First-principles data

compound & space group & case & functional & remark & specific surface energy [J m-2] \\
\hline
tetragonal SrCaAg & I4mm, tetragonal & (100) facet, 3.8-Å-thick slab & SevenNet-0 (machine-learned potential) & - & 0.43 \\
tetragonal IrAu$_8$ & I4/mmm, tetragonal & (110) facet, 18.2-Å-thick slab & r2SCAN & - & 1.09 \\
cubic HfAgCuIn & F$\bar{4}$3m, cubic & (110) facet, 6.9-Å-thick slab & PET-OMAD-S (machine-learned potential) & - & 1.26 \\
tetragonal HfGeO$_4$ & P4/nbm, tetragonal & (100) facet, 5.1-Å-thick slab & PBEsol & - & 0.93 \\
KP & P212121 & (100) surface, 9.0 Å film & r2SCAN & - & 0.41 \\
InTeS & P21/c & (110) surface, 8.4 Å film & r2SCAN+D4 & doubtful: it includes the strain energy of another functional's geometry & 0.40 \\
hexagonal PdZn$_5$ & P$\bar{6}$2m, hexagonal & (10$\bar{1}$0) facet, 12.2-Å-thick slab & HSE06 & doubtful: it includes the strain energy of another functional's geometry & 0.93 \\
tetragonal Sc$_2$HfIr$_3$ & P4/mmm, tetragonal & (110) facet, 6.6-Å-thick slab & PET-MAD-S 1.6 (machine-learned potential) & - & 2.05 \\
orthorhombic Zr$_2$Ti$_3$N$_5$ & Immm, orthorhombic & (010) facet, 4.4-Å-thick slab & SG4 & doubtful: it includes the strain energy of another functional's geometry & 1.57 \\
orthorhombic Al$_2$BiSbO$_8$ & Cmmm, orthorhombic & (010) facet, 9.8-Å-thick slab & MACE-MPA-0 (machine-learned potential) & - & 0.49 \\
rhombohedral LuLaO$_2$ & R$\bar{3}$m, rhombohedral & (11$\bar{2}$0) facet, 5.1-Å-thick slab & PBEsol & - & 1.59 \\
tetragonal LaY$_2$Cu & P4/mmm, tetragonal & (110) facet, 7.4-Å-thick slab & r2SCAN & - & 0.93 \\
fluorite-type RaF$_2$ & - & (311) facet, 9.5-Å-thick slab & mBEEF & doubtful: it includes the strain energy of another functional's geometry & 0.69 \\
orthorhombic ScMoB$_2$ & Amm2, orthorhombic & (010) facet, 8.1-Å-thick slab & rev-vdW-DF2 & doubtful: it includes the strain energy of another functional's geometry & 3.35 \\
orthorhombic NiPS & Pca2$_1$, orthorhombic & (110) facet, 7.7-Å-thick slab & optB86b-vdW & doubtful: it includes the strain energy of another functional's geometry & 1.11 \\
rhombohedral Pt$_4$Ag & R$\bar{3}$m, rhombohedral & (10$\bar{1}$1) facet, 9.5-Å-thick slab & EAM (force field) & - & 2.18 \\
tetragonal CrCoPt$_2$ & I4/mmm, tetragonal & (100) facet, 3.7-Å-thick slab & LDA & not the ground state; doubtful: it includes the strain energy of another functional's geometry & 3.10 \\
tetragonal TlIO$_4$ & I4$_1$/a, tetragonal & (100) facet, 8.8-Å-thick slab & PBEsol & - & 0.20 \\
rhombohedral Sc$_4$Ru$_2$PdGa & R$\bar{3}$m, rhombohedral & (11$\bar{2}$0) facet, 11.4-Å-thick slab & vdW-DF3-opt1 & doubtful: it includes the strain energy of another functional's geometry & 1.71 \\
monoclinic FeBi$_2$F$_8$ & C2/m, monoclinic & (110) facet, 11.5-Å-thick slab & r2SCAN & - & 0.54 \\
Ca2HfPbO6 & P21/c & (010) surface, 8.7 Å film & r2SCAN & - & 1.32 \\
orthorhombic Ca$_3$Mg$_2$In$_2$ & Immm, orthorhombic & (001) facet, 10.5-Å-thick slab & r2SCAN & - & 0.60 \\
rhombohedral Sc$_4$RhInGa$_2$ & R$\bar{3}$m, rhombohedral & (10$\bar{1}$0) facet, 4.1-Å-thick slab & HSE12s & doubtful: it includes the strain energy of another functional's geometry & 1.37 \\
orthorhombic Ag$_4$Cu & Pmmm, orthorhombic & (110) facet, 6.8-Å-thick slab & r2SCAN+SOC & doubtful: it includes the strain energy of another functional's geometry & 0.98 \\